{"compound": "MgAg2MnO4", "space_group": "P2/m", "system": "-2.25% biaxial strain in the (001) plane, other dimensions held", "method": "PBEsol", "maximum local spin moment [μB]": 2.483, "E_strained − E_unstrained [meV/atom]": 11.43, "average in-plane normal stress (+ tensile, − compressive) [GPa]": -7.385}
{"compound": "CsOsBr6", "space_group": "R-3m", "system": "at 1 GPa", "method": "HSE06", "maximum local spin moment [μB]": 2.209}
{"compound": "RuCuC5N6O", "space_group": "I4mm, No. 107", "method": "DD-RSH-CAM", "maximum local spin moment [μB]": 0.880, "median optical transition energy E_med [eV]": 12.51}
{"compound": "C8H5NiS5", "space_group": "P21, No. 4", "system": "at 6 GPa", "method": "PBEsol", "maximum local spin moment [μB]": 0.322}